* YLuH2O2S2 (space group Pm), +1.2% biaxial strain in the (001) plane: hybrid DFT (HSE06) calculated energy band gap 3.80 eV
* Rh8Ge (space group I4/mmm), (110) in-plane biaxial strain of +1.5%: hybrid DFT (HSE06) calculated energy band gap 0.00 eV
* Zn5Mg2S5Se2 (space group R3m): hybrid DFT (HSE06) calculated energy band gap 2.85 eV
* InSe (space group I4/mmm), +1% biaxial strain in the (001) plane: hybrid DFT (HSE06) (remark: doubtful) calculated energy band gap 0.29 eV [lab value: unstrained InSe (layered): band gap 1.29 eV (indirect)]
* NbBi2CaO6 (space group R3): vdW-DF2 calculated energy band gap 0.00 eV
* SnZrSe2Te2 (space group P-3m1), biaxially strained by +3% in the (0001) plane, cell otherwise fixed: DFT (LDA) calculated energy band gap 0.00 eV
* MoPt2-type Pt2V: HISS calculated energy band gap 0.00 eV
* Ti2FeSi2 (space group Immm), +4.5% [001]/[010] shear strain: DFT (r2SCAN) calculated energy band gap 0.00 eV